Simulation summary

SnGeSeTe [P3m1], neutral Ge interstitial, 48-atom cell, from the pure elements by GGA-PBEsol (remark: doubtful: the cells may differ in a second way, such as a distortion that only some of them made, so their differences needn't come from the stated change) → ΔE$_f$ 2.16 eV
HfPtS$_2$Se$_2$ [P-3m1, trigonal], $\mathrm{Pt_{S}}^{0}$ defect, 24-atom host supercell, chemical potentials taken from the elemental phases by DFT-LDA (remark: doubtful: it includes the strain energy of another functional's geometry) → ΔE$_f$ 2.47 eV
Mo$_4$S$_2$SeTe$_5$ [P3m1, trigonal], $\mathrm{V_{Mo}}^{0}$ defect (site 2 of 4), 36-atom host supercell, chemical potentials taken from the elemental phases by vdW-DF2 (remark: doubtful: it includes the strain energy of another functional's geometry) → ΔE$_f$ 2.50 eV
Ge$_7$S$_3$SeTe$_3$ [P1, triclinic], $\mathrm{V_{Se}}^{0}$ defect, 70-atom host supercell, chemical potentials taken from the elemental phases by PET-OMAD-S (machine-learned potential) (remark: doubtful) → ΔE$_f$ 1.51 eV
HfZrNb2N4 [P3m1], neutral Hf vacancy, 32-atom cell, from the pure elements by PET-OMat-S (machine-learned potential) → ΔE$_f$ 2.82 eV
SrRh6GeAs3 [P-6m2], neutral Sr interstitial, 33-atom cell, from the pure elements by GGA-PBEsol (remark: doubtful: a reported test of magnetic order or of stability may not show what is said of it) → ΔE$_f$ 6.66 eV
InBi$_4$Se$_7$ [P-3m1, trigonal], $\mathrm{V_{Se}}^{0}$ defect (site 2 of 4), 36-atom host supercell, chemical potentials taken from the elemental phases by r²SCAN+SOC (remark: doubtful: it includes the strain energy of another functional's geometry) → ΔE$_f$ 0.72 eV
SrPdSb [P6$_3$/mmc, hexagonal], $\mathrm{B_{i}}^{0}$ defect, 24-atom host supercell, chemical potentials taken from the elemental phases by SCAN+rVV10 (remark: doubtful: it includes the strain energy of another functional's geometry) → ΔE$_f$ 1.59 eV
In$_2$Ga$_2$PSb$_3$ [Cm, monoclinic], $\mathrm{P_{Sb}}^{0}$ defect (site 6 of 6), 48-atom host supercell, chemical potentials taken from the elemental phases by MS1 (remark: doubtful: it includes the strain energy of another functional's geometry) → ΔE$_f$ -0.02 eV
In5Al3As8 [P222], neutral Al vacancy (site 2 of 2), 32-atom cell, from the pure elements by PET-MAD-S 1.6 (machine-learned potential) → ΔE$_f$ 4.12 eV
Mn$_2$Cr$_3$AlS$_8$ [R-3m, rhombohedral], $\mathrm{S_{i}}^{0}$ defect, 28-atom host supercell, chemical potentials taken from the elemental phases by SOGGA11 (remark: doubtful: it includes the strain energy of another functional's geometry) → ΔE$_f$ 1.89 eV
Fe$_8$Al [I4/mmm, tetragonal], $\mathrm{O_{i}}^{0}$ defect, supercell size: 27 atoms, chemical potential limit: Al-rich by DFT-LDA (remark: doubtful: it includes the strain energy of another functional's geometry) → ΔE$_f$ -2.48 eV
CdO (cadmium(II) oxide) [P6$_3$mc, hexagonal], $\mathrm{V_{Cd}}^{0}$ defect (site 1 of 2), supercell size: 32 atoms, chemical potential limit: O-rich by r²SCAN+D3(BJ) (remark: doubtful: it includes the strain energy of another functional's geometry) → ΔE$_f$ 3.36 eV
NbW$_2$S$_3$Se$_3$ [P3m1, trigonal], $\mathrm{V_{S}}^{0}$ defect (site 3 of 3), 36-atom host supercell, chemical potentials taken from the elemental phases by r²SCAN+SOC (remark: doubtful: it includes the strain energy of another functional's geometry) → ΔE$_f$ 3.60 eV
Cd$_2$Zn$_2$S$_3$Te [Pm, monoclinic], $\mathrm{V_{Cd}}^{0}$ defect (next to 4 S), 32-atom host supercell, chemical potentials taken from the elemental phases by r²SCAN → ΔE$_f$ 3.78 eV
ZrPt$_2$Se$_4$Te$_2$ [P3m1, trigonal], $\mathrm{Zr_{Pt}}^{0}$ defect (next to 3 Se and 3 Te), 36-atom host supercell, chemical potentials taken from the elemental phases by HSE06+D3(BJ) (remark: doubtful: it includes the strain energy of another functional's geometry) → ΔE$_f$ -1.74 eV
TiNbW2Al12 [Pmmm], neutral Ti-on-Al antisite (site 4 of 6), 32-atom cell, from the pure elements by mBEEF (remark: doubtful: it includes the strain energy of another functional's geometry) → ΔE$_f$ 0.40 eV
Ba2Rh5Ge4 [Fmmm], neutral Rh vacancy (site 1 of 3), 33-atom cell, from the pure elements by r²SCAN → ΔE$_f$ 1.77 eV
Na$_2$NiPbO$_4$ [P2/m, monoclinic], $\mathrm{V_{Na}}^{0}$ defect (site 1 of 2), 32-atom host supercell, chemical potentials taken from the elemental phases by GGA-PBEsol → ΔE$_f$ 2.15 eV
RuHfPb2O6 [I4/m, no. 87], neutral point defect V_Pb, pure-element reservoirs, 30-atom supercell by r²SCAN+rVV10 (remark: doubtful: it includes the strain energy of another functional's geometry) → ΔE$_f$ 1.87 eV
CdAt3 [C2], neutral At vacancy (site 3 of 4), 32-atom cell, Cd-rich by HSE (remark: doubtful: it includes the strain energy of another functional's geometry) → ΔE$_f$ 1.46 eV
WMoGe2Si2 [Amm2], neutral Mo vacancy, 36-atom cell, from the pure elements by AM05 (remark: doubtful: it includes the strain energy of another functional's geometry) → ΔE$_f$ 2.99 eV
ordered HfS$_{1.5}$Te$_{0.5}$, $\mathrm{V_{S}}^{0}$ defect (site 1 of 3) in a sheet, 36-atom host supercell, chemical potentials taken from the elemental phases by HSE (remark: doubtful: it includes the strain energy of another functional's geometry) → ΔE$_f$ 4.24 eV
Zr$_3$IrCoNiAl$_3$ [P3, trigonal], $\mathrm{Ir_{Al}}^{0}$ defect, 27-atom host supercell, chemical potentials taken from the elemental phases by HSE (remark: doubtful: it includes the strain energy of another functional's geometry) → ΔE$_f$ 0.64 eV
RuCu$_3$Zn$_4$ [P4/mmm, tetragonal], $\mathrm{Cu_{Ru}}^{0}$ defect, 32-atom host supercell, chemical potentials taken from the elemental phases by HSE (remark: doubtful: it includes the strain energy of another functional's geometry) → ΔE$_f$ 0.09 eV
Y2ScInN4 [Pmm2], neutral Y vacancy (site 2 of 2), 32-atom cell, from the pure elements by r²SCAN+D3(BJ)-ATM → ΔE$_f$ 9.38 eV
PbAl$_2$TiO$_6$ [C2/c, monoclinic], $\mathrm{H_{i}}^{0}$ defect, 40-atom host supercell, chemical potentials taken from the elemental phases by GGA-PBEsol → ΔE$_f$ 1.29 eV
La$_2$Au$_7$Al$_3$ [P2/m, monoclinic], $\mathrm{B_{i}}^{0}$ defect, 24-atom host supercell, chemical potentials taken from the elemental phases by GGA-PBEsol → ΔE$_f$ 1.64 eV
Nb2WTiC4 [R3m], neutral Ti-on-W antisite, 32-atom cell, from the pure elements by HSE (remark: doubtful: it includes the strain energy of another functional's geometry) → ΔE$_f$ -2.89 eV
NbRuAu [Cmcm, orthorhombic], $\mathrm{V_{Nb}}^{0}$ defect, 36-atom host supercell, chemical potentials taken from the elemental phases by GGA-PBEsol → ΔE$_f$ 2.89 eV
TaV$_2$Fe$_3$ [P4/mmm, tetragonal], $\mathrm{v_{Fe}}^{0}$ defect (4-fold site), 24-atom host supercell, chemical potentials taken from the elemental phases by r²SCAN (remark: doubtful: the cells may be in different spin or electronic states, so their differences needn't come from the stated change) → ΔE$_f$ 0.68 eV
Zr$_2$VPt [P4/mmm, tetragonal], $\mathrm{v_{Pt}}^{0}$ defect, 32-atom host supercell, chemical potentials taken from the elemental phases by r²SCAN (remark: doubtful: the cells may be in different spin or electronic states, so their differences needn't come from the stated change) → ΔE$_f$ 0.75 eV